Computed values

Ti₃Nb₂Mn₆Al (space group P3̄m1) was studied in PBEsol with the coupling to phonons, where its Sommerfeld coefficient equals 44.28 mJ/(mol K²).